First-principles data

At the scalar-relativistic r2SCAN level, an isolated pair of neutral Ca and I atoms (lowest electronic state found, head-on collision, by centre-of-mass energy) (remark: not checked against measurements) shows a minimum interatomic separation R_min in a collision at 1 eV of 2.073 angstrom, a minimum interatomic separation R_min in a collision at 3 eV of 1.981 angstrom, a minimum interatomic separation R_min in a collision at 10 eV of 1.781 angstrom, a minimum interatomic separation R_min in a collision at 30 eV of 1.506 angstrom, a minimum interatomic separation R_min in a collision at 100 eV of 1.167 angstrom and a minimum interatomic separation R_min in a collision at 300 eV of 0.872 angstrom.

According to scalar-relativistic MP2, a two-atom system of uncharged V and Y in free space (b = 0 trajectory on the lowest electronic state found, as a function of relative translational energy) (remark: not checked against measurements; less sure, as one determinant describes the pair poorly; far from CCSD(T), as second order isn't enough) has a minimum interatomic separation R_min in a collision at 1 eV of 1.653 angstrom.

According to scalar-relativistic MP2, a two-atom system of uncharged Ge and Zr in free space (b = 0 trajectory on the lowest electronic state found, as a function of relative translational energy) (remark: not checked against measurements; less sure, as one determinant describes the pair poorly) has a minimum interatomic separation R_min in a collision at 30 eV of 1.371 angstrom.

At the scalar-relativistic LDA level, a two-atom system of uncharged Cl and Lu in free space (b = 0 trajectory on the lowest electronic state found, as a function of relative translational energy) (remark: not checked against measurements) shows a minimum interatomic separation R_min in a collision at 1 eV of 1.690 angstrom, a minimum interatomic separation R_min in a collision at 3 eV of 1.639 angstrom, a minimum interatomic separation R_min in a collision at 10 eV of 1.512 angstrom, a minimum interatomic separation R_min in a collision at 30 eV of 1.316 angstrom, a minimum interatomic separation R_min in a collision at 100 eV of 1.047 angstrom and a minimum interatomic separation R_min in a collision at 300 eV of 0.813 angstrom.

According to scalar-relativistic PBE0, a two-atom system of uncharged N and O in free space (b = 0 trajectory on the lowest electronic state found, as a function of relative translational energy) (remark: not checked against measurements) has a minimum interatomic separation R_min in a collision at 1000 eV of 0.2326 angstrom and a minimum interatomic separation R_min in a collision at 3000 eV of 0.1281 angstrom.

According to scalar-relativistic MP2, an isolated pair of neutral Br and In atoms (lowest electronic state found, head-on collision, by centre-of-mass energy) (remark: not checked against measurements) has a minimum interatomic separation R_min in a collision at 1000 eV of 0.668 angstrom and a minimum interatomic separation R_min in a collision at 3000 eV of 0.4718 angstrom.

According to scalar-relativistic ωB97M-V, a two-atom system of uncharged Mo and Ta in free space (b = 0 trajectory on the lowest electronic state found, as a function of relative translational energy) (remark: not checked against measurements) has a minimum interatomic separation R_min in a collision at 300 eV of 0.933 angstrom, a minimum interatomic separation R_min in a collision at 1000 eV of 0.706 angstrom and a minimum interatomic separation R_min in a collision at 3000 eV of 0.521 angstrom.

At the scalar-relativistic MP2 level, a two-atom system of uncharged S and I in free space (b = 0 trajectory on the lowest electronic state found, as a function of relative translational energy) (remark: not checked against measurements) shows a minimum interatomic separation R_min in a collision at 1 eV of 1.852 angstrom, a minimum interatomic separation R_min in a collision at 3 eV of 1.772 angstrom, a minimum interatomic separation R_min in a collision at 10 eV of 1.614 angstrom, a minimum interatomic separation R_min in a collision at 30 eV of 1.403 angstrom, a minimum interatomic separation R_min in a collision at 100 eV of 1.113 angstrom and a minimum interatomic separation R_min in a collision at 300 eV of 0.834 angstrom.